Computed values

According to HISS, interstitial In near the interface of amorphous HfO2 on amorphous InGaZn4O7 (2.7 Å into the amorphous HfO2 from interface 1, bonded to 5 O at charge +3, bonded to 2 Hf + 3 O at charge +1) (remark: one site in one model; a metastable level in HSE06; not converged with the cell's size; the same calculation in HSE06 missed its lab check) has a +2/+1 CTL referenced to the VBM of amorphous InGaZn4O7 of 3.21 eV.
According to HSE, defect complex of N_O and H near the interface of amorphous Al2O3 on amorphous InGaZn4O7 (2.2 Å deep in a-InGaZn4O7, measured from interface 1) (remark: one site in one model; a metastable level; the passivant doesn't stay bonded at the defect; its depth differs with its charge; this method missed its lab check) has a +1/0 CTL referenced to the VBM of amorphous InGaZn4O7 of 1.24 eV.